Calculated properties

r2SCAN meta-GGA gives V$_2$Co$_3$RhGa$_2$ (Pn-3m, no. 224) a largest atomic moment of 1.26 μB, a magnetisation of 0.47 T, a size of the spin polarisation at Fermi level of 100 % and a lead of parallel spins over the best other order of 71 meV per magnetic atom.
DD-r²SCANH with spin-orbit coupling predicts that LuThO$_3$F (R-3m, no. 166) has a calculated band gap of 7.44 eV.
HSE06 hybrid DFT predicts that LiFeSiO4 (C2221) has a mean altermagnetic splitting in HSE06 of 0.038 eV.
r2SCAN meta-GGA gives the BaCdPF(10-14) surface (R-3m, no. 166) a surface energy of 0.40 J/m².
r2SCAN meta-GGA gives Ag$_2$Se (C2/m, no. 12) an electronic permittivity by r2SCAN of 7.28.
r²SCAN0 predicts that Li2Ca2NdYF12 (Pc) has a density of 4.43 g/cm³ and an energy above competing phases of 34 meV/atom.
r2SCAN meta-GGA gives Sr3LaScN4 (P-1) a formation energy of -1.18 eV per atom.
r2SCAN meta-GGA predicts that Hf$_2$Mo$_2$N (Pmmm, no. 47) has a volume of 15.2 Å³ per atom.